Simulation summary

compound & symmetry & system & method & substitution energy [eV] \\
\hline
Mn$_2$IrRhCo$_2$Al$_2$ & P$\bar{4}$m2 & In dopant on an Ir site (In$_\text{Ir}$), 1 in every 4 substituted & r2SCAN+rVV10 & 1.7 \\